Calculated properties

Ti3Ta2WO14 (P21/m), temperature: 573, phases: crystal by r2SCAN+rVV10 => AIMD crystal volume at 573 K 12.46 Å3/atom